Crystal & Symmetry & Functional & Remark & Result \\
\hline
Sc4RuAl & F-43m & r2SCAN meta-GGA & - & Al quadrupolar coupling constant C_Q (absolute value) 3.82 MHz; Al NQR frequency ν_NQR (highest line) 1.15 MHz \\
YNi4Sb2 & P42/mnm & r2SCAN meta-GGA & - & N_4d(E_F) of Y in states/(eV·Y atom) 0.49; N_3d(E_F) of Ni in states/(eV·Ni atom) 0.79; N_5s(E_F) of Sb in states/(eV·Sb atom) 0.021; N_5p(E_F) of Sb in states/(eV·Sb atom) 0.32 \\
Y3Ag3Au2 & P-62m & r2SCAN meta-GGA & - & smallest silver–silver separation d_min 2.91 Å; closest Y–Au contact distance 2.96 Å \\
CsPd2S3 & R-3m & r2SCAN+rVV10 & - & CBM effective mass 0.51 m_0 \\
RaSeF6 & R-3m & r2SCAN meta-GGA & - & mean atomic volume 16 A^3/atom \\
ordered In0.5Ga1.5Sn & Cmmm & r2SCAN meta-GGA & - & ε_2 at 0.5 eV excluding the intraband (Drude) term 191; ε_2 at 0.75 eV excluding the intraband (Drude) term 80; ε_2 at 1 eV excluding the intraband (Drude) term 48; ε_2 at 1.25 eV excluding the intraband (Drude) term 40; ε_2 at 1.5 eV excluding the intraband (Drude) term 30; ε_2 at 2 eV excluding the intraband (Drude) term 20 \\
Y3RuIr2 & P-3m1 & r2SCAN meta-GGA & metallic, and in good metals electrons carry most of the heat & bulk modulus divided by modulus of rigidity 2.28; longitudinal wave velocity 4.49 km/s; transverse sound velocity 2.36 km/s; average speed of sound 2.64 km/s; Θ_D 291 K; minimum phonon thermal conductivity 0.70 W m-1 K-1 \\
α-Cu3(AsO4)2 & P21/c & r2SCAN meta-GGA & - & energy separation to the next valence band of the same spin 0.16 eV \\
NpO2Cl & P21/m & r2SCAN+rVV10 & - & hole effective mass along [010] 20 m_0; m_h* at 22° from [101] 31 m_0; m_h* at 22° from [10−1] 47 m_0 \\
Ba3SrSb2O9 & P-1 & r2SCAN meta-GGA & - & bulk modulus B_0 94 GPa \\
EuHP4O12 & P-1 & r2SCAN meta-GGA & - & europium site moment 5.93 μB \\
Ca6GaAl2 & Immm & r2SCAN meta-GGA & - & volume dependence of the magnetic moment, ∂ln m/∂ln V -0.64; K 27.4 GPa \\
BiGaO3 & P21/c & r2SCAN meta-GGA & - & effective mass of electrons along the crystallographic a axis 0.94 m_0; m_e* along b 1.8 m_0; effective electron mass along c* 2.4 m_0 \\
La3NTeSe & P21/m & r2SCAN+rVV10 & - & formation energy from the elements -1.9 eV per atom \\
LuAlB4 & Cmmm & r2SCAN meta-GGA & - & average net Bader charge per Lu atom 1.70 e; average net Bader charge per Al atom 2.23 e; average net Bader charge per B atom -0.98 e \\
Tl3Sc2SbS6 & C2/m & r2SCAN meta-GGA & - & electron density-of-states effective mass 0.63 m_0; N_c at 300 K 1.3e+19 cm^-3; energy distance from the lowest conduction band to the next 1.00 eV; valence-band hole effective mass 0.46 m_0; density-of-states mass m_d* for holes 0.50 m_0; effective density of states in the valence band at 300 K 8.9e+18 cm^-3 \\